Calculated properties

| formula | symmetry | case | method | remark | ΔE<sub>sub</sub> [eV] |
|---|---|---|---|---|---|
| Mo<sub>5</sub>RuPtAl | Pmm2, no. 25 | silver substituting for platinum, substituted fraction x = 1/4 | HSE06 | - | 2.40 |
| cubic BaSnO3 | Pm-3m | Si substituting for Sn, 1 in 8 | PET-OMat-S+D3(BJ) (machine-learned potential) | - | -1.38 |
| Sc<sub>3</sub>MnS<sub>6</sub> | R3, no. 146 | hafnium substituting for scandium (site 1 of 3), substituted fraction x = 1/9 | HSE06 | doubtful: it includes the strain energy of another functional's geometry | -0.72 |
| Zr2NiGe2 | C2/m | Co substituting for Ni, 1 in 6 | MACE-MPA-0 (machine-learned potential) | - | 0.29 |
| CoNiCu<sub>3</sub>Al<sub>5</sub> | P4mm, no. 99 | cadmium substituting for aluminum (site 5 of 5), substituted fraction x = 1/20 | PET-OMat-S (machine-learned potential) | - | 1.09 |
| Zr<sub>4</sub>CuP | P4/mcc, no. 124 | carbon substituting for phosphorus, substituted fraction x = 1/4 | PBEsol | - | 3.08 |
| NiRhF<sub>6</sub> | R-3, no. 148 | magnesium substituting for nickel, substituted fraction x = 1/4 | HSE06 | doubtful: it includes the strain energy of another functional's geometry | -3.75 |
| perovskite YGaO3 | Pnma | C substituting for O (4-fold site), 1 in 24 | SCAN+rVV10 | doubtful: it includes the strain energy of another functional's geometry | 8.77 |
| LiBC<sub>4</sub>N<sub>4</sub> | P-43m, no. 215 | aluminum substituting for boron, substituted fraction x = 1/4 | PBEsol | - | 0.43 |
| Fe<sub>3</sub>O<sub>4</sub> | Amm2, no. 38 | nickel substituting for iron (site 1 of 2), substituted fraction x = 1/18 | r2SCAN | - | 0.61 |
| L12 Au<sub>3</sub>Cu | - | cadmium substituting for gold, substituted fraction x = 1/24 | TM | doubtful: it includes the strain energy of another functional's geometry | -0.27 |
| Sr<sub>5</sub>Cu<sub>2</sub>O<sub>8</sub> | I4/mmm, no. 139 | calcium substituting for strontium (site 2 of 2), substituted fraction x = 1/15 | r2SCAN | - | -0.21 |
| stannite Cu<sub>2</sub>CdSiTe<sub>4</sub> | - | palladium substituting for cadmium, substituted fraction x = 1/4 | LDA | doubtful: it includes the strain energy of another functional's geometry | 0.66 |
| HfCo<sub>6</sub>Ge<sub>4</sub>Si<sub>2</sub> | P312, no. 149 | gallium substituting for germanium (site 1 of 3), substituted fraction x = 1/12 | PBEsol | - | 0.09 |
| Na<sub>3</sub>CrCl<sub>6</sub> | P-31c, no. 163 | sulfur substituting for chlorine, substituted fraction x = 1/24 | r2SCAN | doubtful | 2.66 |
| Mg<sub>2</sub>SiO<sub>4</sub> | Fd-3m, no. 227 | copper substituting for silicon, substituted fraction x = 1/8 | PBEsol | - | 9.83 |
| Mg<sub>6</sub>ZnGa | Amm2, no. 38 | cadmium substituting for gallium, substituted fraction x = 1/8 | r2SCAN | doubtful | -0.07 |
| LiNbTe<sub>2</sub> | P6<sub>3</sub>/mmc, no. 194 | vanadium substituting for niobium, substituted fraction x = 1/8 | SevenNet-l3i5 (machine-learned potential) | - | 0.56 |
| Pt<sub>2</sub>B | P6<sub>3</sub>/mmc, no. 194 | tantalum substituting for platinum, substituted fraction x = 1/16 | r2SCAN+SOC | - | -0.52 |
| stannite Cu<sub>2</sub>CdSnS<sub>4</sub> | - | iron substituting for copper, substituted fraction x = 1/8 | PBEsol | - | 0.75 |
| Cu<sub>2</sub>In | Fd-3m, no. 227 | magnesium substituting for indium, substituted fraction x = 1/8 | r2SCAN+SOC | doubtful | -0.43 |
| Ga8P3As4Sb | Pm | Se substituting for As (site 2 of 4), 1 in 8 | PBEsol | doubtful | 0.19 |
| Sr2GaTaO6 | Fm-3m | S substituting for O, 1 in 18 | r2SCAN+rVV10 | doubtful: the cell's symmetry or starting geometry may have kept it from a lower structure | 4.40 |
| hexagonal Sb2Te | P-3m1 | As substituting for Sb (site 1 of 3), 1 in 24 | SOGGA | doubtful: it includes the strain energy of another functional's geometry | 0.11 |